When Ba2BiSbO6 in Fm-3m is calculated with MACE-MPA-0+D3(BJ) (machine-learned potential), the formation energy is -2.3 eV/atom.
When monoclinic MgZnO2 in Cm is calculated with SevenNet-0 (machine-learned potential), the formation energy is -2.1 eV/atom.
We ran revTPSS on tetragonal SiGeO4 in I41md (remark: doubtful: it includes the strain energy of another functional's geometry) and found that its formation energy is -2.2 eV/atom.
When tetragonal PF4Br in P4/nmm is calculated with PET-MAD-S 1.6 (machine-learned potential), the formation energy is -2.2 eV/atom.
When Ti3N2O3 in Cmc21 is calculated with GGA-PBEsol, the formation energy is -2.4 eV/atom.
We ran PBE+D3(BJ) on Janus SnSSe in P3m1 and found that its formation energy is -0.4 eV/atom.
When orthorhombic Zn2AgBiO4 in Pmc21 is calculated with MACE-MPA-0 (machine-learned potential), the formation energy is -1.0 eV/atom.
We ran GGA-PBE on SrLaAuSi3 in Amm2 (remark: doubtful: it includes the strain energy of another functional's geometry) and found that its formation energy is -0.7 eV/atom.
When monoclinic WGePbO6 in P2 is calculated with GGA-PBEsol, the formation energy is -1.7 eV/atom.
We ran r²SCAN on Hg4SSe3 in P3m1 and found that its formation energy is -0.2 eV/atom.
We ran GGA-PBE on rhombohedral PbCdSeTe in R3m (remark: doubtful: it includes the strain energy of another functional's geometry) and found that its formation energy is -0.4 eV/atom.
When cubic WMn in Pm-3m is calculated with GGA-PBEsol (remark: doubtful: it includes the strain energy of another functional's geometry), the formation energy is 0.1 eV/atom.
When hexagonal Mg2Zn in P-6m2 is calculated with GGA-PBE, the formation energy is 0.0 eV/atom.
We ran AM05 on MoSi2-type Au2Al and found that its formation energy is -0.4 eV/atom. As measured, Au2Al (γ) has a formation enthalpy of -104.7 kJ/mol.
We ran PET-MAD-S 1.6 (machine-learned potential) on NbMoCu6 in P-6m2 and found that its formation energy is 0.3 eV/atom.
We ran GGA-PBE on rhombohedral TiVC2 in R-3m and found that its formation energy is -0.7 eV/atom.